First-principles data

When HfZrO4 [Pc] is calculated with DFT (LDA) (remark: doubtful: it includes the strain energy of another functional's geometry), the formation enthalpy is -4.0 eV/atom.
When CaGe2Sn3O6 [Cm, monoclinic] is calculated with MACE-MPA-0 (machine-learned potential), the formation enthalpy is -1.6 eV/atom.
When WTi2VO8 [C222, orthorhombic] is calculated with DFT-PBEsol, the formation enthalpy is -2.6 eV/atom.
We ran DFT-PBE on Na2TaNbO6 [R3] and found that its formation enthalpy is -2.6 eV/atom.
We ran PET-MAD-S 1.6 (machine-learned potential) on In4Al2P3Sb3 [Cm, monoclinic] and found that its formation enthalpy is -0.3 eV/atom.
We ran revTPSS on Ge3Si7 [Imm2, orthorhombic] (remark: doubtful: it includes the strain energy of another functional's geometry) and found that its formation enthalpy is 0.0 eV/atom.
We ran PET-OMat-S (machine-learned potential) on Na2LiS3 [Amm2, orthorhombic] and found that its formation enthalpy is -0.8 eV/atom.
When SrLiSn [P6_3/mmc, hexagonal] is calculated with SevenNet-l3i5 (machine-learned potential), the formation enthalpy is -0.5 eV/atom.
When PbTiCl6 [R3, rhombohedral] is calculated with DFT (LDA), the formation enthalpy is -1.6 eV/atom.
When HfZrBr7Cl [P1] is calculated with rVV10 (remark: doubtful: it includes the strain energy of another functional's geometry), the formation enthalpy is -1.7 eV/atom.
We ran SCAN on GeSiO4 [I41md] (remark: doubtful: it includes the strain energy of another functional's geometry) and found that its formation enthalpy is -2.4 eV/atom.
When VWN2 [Imm2, orthorhombic] is calculated with BLYP (remark: doubtful: it includes the strain energy of another functional's geometry), the formation enthalpy is -0.6 eV/atom.